1. Hf2Co3Ni4 (C2/m), -0.8% biaxial strain in the (010) plane: SevenNet-l3i5 (machine-learned potential) strain-induced change in total energy 1.430 meV/atom, mean in-plane stress σ∥ (positive = tensile) -2.232 GPa
2. Al5Co4Mo (P4/mmm), +2.4% (001) biaxial strain: DFT-HSE06 (remark: doubtful) strain-induced change in total energy 16.62 meV/atom
3. Ni2Ge (P4/nmm), -2% (001) biaxial strain: MACE-MPA-0 (machine-learned potential) strain-induced change in total energy 7.945 meV/atom, mean in-plane stress σ∥ (positive = tensile) -5.258 GPa
4. C3Si (Pmma), ε_biax = +4.5% in the (001) plane, all other strains zero: Tersoff (force field) (remark: doubtful: it relaxed to a cell whose proportions differ from the given one's by over 8%) strain-induced change in total energy 216.8 meV/atom, mean in-plane stress σ∥ (positive = tensile) 51.50 GPa
5. Ga2ZnCu2S5 (Cm), +2.4% (010) biaxial strain: DFT-r2SCAN (remark: doubtful) strain-induced change in total energy 10.22 meV/atom
6. LiCN (Pnma), +2.4% [001]/[010] shear strain: DFT-r2SCAN strain-induced change in total energy 0.347 meV/atom, shearing stress 0.126 GPa
7. WHfO5 (Pm), +1% (001) biaxial strain: DFT-r2SCAN strain-induced change in total energy 3.044 meV/atom, mean in-plane stress σ∥ (positive = tensile) 4.103 GPa
8. Ba2SrY3Ag3Sn3 (Imm2), -1% biaxial strain in the (100) plane: SevenNet-l3i5 (machine-learned potential) strain-induced change in total energy 0.691 meV/atom, mean in-plane stress σ∥ (positive = tensile) -0.426 GPa
9. NiCaN (P4/mmm), +1.6% uniaxial strain parallel to [001]: MACE-MPA-0 (machine-learned potential) strain-induced change in total energy 5.261 meV/atom, longitudinal stress in uniaxial tension (+) or compression (−) 6.957 GPa
10. Co2PdFe4 (I4mm), +0.8% biaxial strain in the (110) plane: MACE-MPA-0 (machine-learned potential) strain-induced change in total energy 1.638 meV/atom, mean in-plane stress σ∥ (positive = tensile) 2.611 GPa
11. VTi3O8 (Immm), ε_biax = +1.5% in the (100) plane, all other strains zero: SevenNet-0 (machine-learned potential) strain-induced change in total energy 5.079 meV/atom, mean in-plane stress σ∥ (positive = tensile) 4.890 GPa
12. CaSr5O6 (C2/m), -1% (010) biaxial strain: DFT-r2SCAN strain-induced change in total energy 2.300 meV/atom, mean in-plane stress σ∥ (positive = tensile) -2.044 GPa
13. Ag3AsS4 (Pmn21), +2.25% [100]/[010] shear strain: PET-MAD-S 1.6+D3(BJ) (machine-learned potential) strain-induced change in total energy 0.373 meV/atom, shearing stress 0.238 GPa
14. CdAgY2 (P4/mmm), +2.4% (001) biaxial strain: DFT-PBEsol (remark: doubtful) strain-induced change in total energy 6.596 meV/atom
15. rocksalt SnTe, under uniaxial strain of +1.5% in the [111] direction, other dimensions fixed: PET-OMat-S (machine-learned potential) strain-induced change in total energy 1.219 meV/atom, longitudinal stress in uniaxial tension (+) or compression (−) 0.777 GPa
16. BaSr2Ti3O9 (P-3m1), +2.4% uniaxial strain along [11-20]: SevenNet-0 (machine-learned potential) strain-induced change in total energy 5.449 meV/atom, longitudinal stress in uniaxial tension (+) or compression (−) 5.777 GPa
17. Al4Ga3InN8 (P3m1), +0.75% uniaxial strain parallel to [0001]: PET-MAD-S 1.6 (machine-learned potential) strain-induced change in total energy 0.689 meV/atom, longitudinal stress in uniaxial tension (+) or compression (−) 2.570 GPa
18. SrCsH3 (Pm-3m), +2% uniaxial strain parallel to [001]: DFT-r2SCAN strain-induced change in total energy 0.874 meV/atom, longitudinal stress in uniaxial tension (+) or compression (−) 0.829 GPa
19. Ag5ZrLu4 (P4/mmm), +5.4% [001]/[110] shear strain: SevenNet-0 (machine-learned potential) strain-induced change in total energy 4.718 meV/atom, shearing stress 1.254 GPa
20. Sb2Te3 (R-3c), +1% uniaxial strain along [1-100]: SevenNet-l3i5 (machine-learned potential) strain-induced change in total energy 0.112 meV/atom, longitudinal stress in uniaxial tension (+) or compression (−) 0.097 GPa
21. ordered Cd0.25Hg0.75S (R3m), under uniaxial strain of +2.4% in the [11-20] direction, other dimensions fixed: Stillinger-Weber (force field) strain-induced change in total energy 4.705 meV/atom, longitudinal stress in uniaxial tension (+) or compression (−) 2.469 GPa
22. Zn2Rh3Ba (P6/mmm), -1.2% (0001) biaxial strain: DFT (LDA) strain-induced change in total energy 3.826 meV/atom, mean in-plane stress σ∥ (positive = tensile) -2.900 GPa
23. C16H24Cl2N2O4 (P-1), ε_biax = +2% in the (001) plane, all other strains zero: PET-OMAD-S+D3(BJ) (machine-learned potential) strain-induced change in total energy 0.534 meV/atom, mean in-plane stress σ∥ (positive = tensile) 0.490 GPa
24. RhSn2 (Cmce), -1% uniaxial strain along [100]: PET-MAD-S 1.6 (machine-learned potential) strain-induced change in total energy 0.818 meV/atom, longitudinal stress in uniaxial tension (+) or compression (−) -1.308 GPa